Calculated properties

With r²SCAN, we obtain for LiAg2VO4 [Fdd2, #43] a mean atomic volume of 15 Å^3/atom.
Calculations on Ni2CuGa [I4/mmm, #139] (no spin) with r²SCAN yield a calculated band gap of 0.0 eV.
With r2SCAN+rVV10, we obtain for Li3CrF6 [P2_1/c, #14] a calculated minimum direct band gap of 3.73 eV.
Calculations on CaPb [Pm-3m, #221] with PBE yield an E_f of -0.5 eV per atom. Measurements on CaPb (P4/mmm) find a formation enthalpy of -119.66 kJ/mol (298 K).
With r2SCAN+rVV10, we obtain for Pb2(BO3)Br [P321, #150] an E_f of -1.8 eV per atom.
With r2SCAN+U, we obtain for TlCrCl3 [P3_121, #152] a site magnetic moment (max.) of 3.48 Bohr magnetons, a magnetization of 0.38 T and a magnetic energy difference ΔE = E_other − EFM (lowest-energy other order) of 64 meV per magnetic atom.
With r²SCAN, we obtain for CdSbO2Cl [Pbcm, #57] a calculated density of 5.72 g/cc, a formation energy ΔEcp relative to the most competing phases of 16 meV per atom and an E_coh of 3.48 eV per atom.
Calculations on Ag2V3PoS6 [P-62m] with r²SCAN yield a site magnetic moment (max.) of 0.88 Bohr magnetons, a magnetization of 0.00 T and a magnetic energy difference ΔE = E_other − EFM (lowest-energy other order) of -23 meV per magnetic atom.
Calculations on cobalt monosulfide [P4_2/mmc, #131] with r²SCAN yield a calculated density of 4.61 g/cc, an E_coh of 4.05 eV per atom and a density of states at the Fermi level of 0.74 per eV per atom. In the lab, CoS (P63/mmc) shows a density of 5.45 g/cm³ (sulfur-rich CoS1+x, x = 0.04-0.13) and a cohesive energy of 4.1 eV per atom.
Calculations on Ti2B5 [C2/m, #12] with PBE yield a magnetization M of 0.0 Bohr magnetons per atom.
With r²SCAN, we obtain for zircon-type scandium orthovanadate an E_f of -3.1 eV per atom.
With PBE, we obtain for GaPO4 [C2/m] an E_f of -2.0 eV per atom. In the lab, GaPO4 (trigonal, P3121) shows a formation enthalpy of -1413 kJ/mol.
With r2SCAN+rVV10, we obtain for SnGeS2 [P2_1/c, #14] a calculated density of 4.64 g/cc, a formation energy ΔEcp relative to the most competing phases of 17 meV per atom and an E_coh of 3.82 eV per atom.
With r²SCAN, we obtain for Sr2Mn4GeP3 [P4/mmm, #123] a mean atomic volume of 20 Å^3/atom.
With r2SCAN+rVV10, we obtain for Cs2SbBr2Cl4 [P4/mmm] (remark: the magnetic order is undecided) a magnetization M of 0.0 Bohr magnetons per atom.
With PBE0, we obtain for Lu4B2O9 [P21/c] a calculated minimum direct band gap of 7.20 eV, a calculated density of 8.41 g/cc and a formation energy ΔEcp relative to the most competing phases of 32 meV per atom.